{"compound": "RbAg2F3", "space_group": "Pmmn", "method": "DFT (r2SCAN)", "per-atom electron population of the occupied Rb(4p) states": 6.0, "Rb 4p-band center vs. VBM (occupied states) [eV]": -9.63, "per-atom electron population of the occupied Ag(4d) states": 9.9, "Ag 4d-band center vs. VBM (occupied states) [eV]": -1.85, "per-atom electron population of the occupied F(2p) states": 5.7, "F 2p-band center vs. VBM (occupied states) [eV]": -3.85}
{"compound": "PbPdSi(P2O7)2", "space_group": "P21/m", "method": "DFT (r2SCAN)", "hole effective mass at 3° from the a axis [m0]": 1.6, "effective mass of holes at 3° to the ab-plane normal [m0]": 25}